According to PET-OMat-S (machine-learned potential), mercury sulfide (R3m) (with the lattice vectors of CdS) has a modulus of rigidity (Hill average) of 16.81 GPa, a Hill-averaged Young's modulus of 45.95 GPa, a C11 of 81.17 GPa, a C12 of 48.11 GPa, a C13 of 42.17 GPa and a C33 of 91.30 GPa.
According to HSE, Hf5MnCo4 (P4/mmm) has a magnetic moment of 0.3 μB/atom.